gas-phase dissociation Sn(tBu)(NMe2)3⁺ → Sn(NMe2)3⁺ + tBu by ωB97M-V//ωB97X-D3(BJ) (remark: not checked against measurements) → fragmentation energy at 0 K 1.67 eV
GaN, Ga<sub>N</sub> defect, charge +2, spin 1, about C3v symmetry, nucleus: N with 4 Ga at 1.92 to 1.95 Å, 6.41 Å from the atom with the most spin, mean of 6 alike by PBEsol on HSE06 geometries → ¹⁴N isotropic hyperfine coupling constant 0.99 MHz, nitrogen-14 anisotropic hyperfine parameter (A∥ − a)/2 0.28 MHz, N↑ − N↓ in the atom's Voronoi cell 0.011 electrons
amorphous Ga-Zn-O with Ga:Zn = 1:1, Ga atom (neighbours O at 1.79, 1.85 and 1.87 Å; nearest metal Ga at 2.60 Å; 1.61 Å from the defect) with the most spin in its sphere at an O vacancy (charge +1; the missing O was bonded to 3 Ga; nearest metals Ga at 1.6 Å, Ga at 1.9 Å, Ga at 2.7 Å, Zn at 3.2 Å and Zn at 3.2 Å) by r²SCAN (remark: not checked against measurements; a learned potential made the glass; this method's Ga and In couplings were 30 to 70% too small in two measured radicals; the isotropic part lacks core polarization; this form is never the stable one in HSE06) → A<sub>iso</sub>(⁶⁹Ga) 951 MHz, smallest-magnitude principal component of the ⁶⁹Ga HFC tensor 881 MHz, principal ⁶⁹Ga hyperfine coupling constant of intermediate magnitude 887 MHz, ⁶⁹Ga hyperfine tensor eigenvalue of greatest magnitude 1085 MHz
AlCl3 adsorbed on fluorinated bixbyite Y2O3(111), with 3.1 bridging F per nm², coverage 0.52 per nm², intact by RPA+rSE@PBEsol//r2SCAN+rVV10 (remark: not checked against measurements; counts from the monomer, though the vapour can be largely dimers) → adsorption energy, defined as E(adsorbate/surface) − E(surface) − E(free adsorbate) -3.46 eV